DFT results

We ran r²SCAN+D4 on CPNBr2 (Pnma) and found that its theoretical minimum direct energy gap is 3.16 eV.

When SnFr3Br5 (P63/mcm) is calculated with hybrid DFT (HSE06), the theoretical minimum direct energy gap is 3.37 eV.